Calculated properties

r2SCAN+SOC gives MgSnSiO5 (Amm2) (+1.6% uniaxial strain along [001]) an electron effective mass of 0.38 m₀.